Computed values

- strontium dialuminate (C2/c, #15), +2% biaxial strain in the (001) plane: GGA-PBEsol theoretical E_g 3.62 eV [observed: SrAl4O7 (C2/c): optical gap 5.11 eV (powder, doped with 15% Dy3+, combustion synthesis, UV absorption)]
- Ag2ZnCl4 (I-42m): HSE theoretical E_g 3.93 eV
- K2Cd2OSe2 (C2/m), +1.5% biaxial strain in the (010) plane: HSE first-shell O bond distance (max.) 2.121 Å, out-of-plane strain normal to (010) -0.676 %
- In3Al2P2As3 (R3m): MACE-MPA-0 (machine-learned potential) single-crystal elastic constant C44 22.19 GPa, Poisson's ratio from the Hill-averaged bulk and shear moduli 0.324, Vickers hardness H_V from an empirical formula 4.042 GPa, longitudinal sound velocity v_l (polycrystalline) 4.819 km/s, transverse wave speed c_T in a polycrystalline solid 2.461 km/s, elastic-constant Debye temperature T_D 278.0 K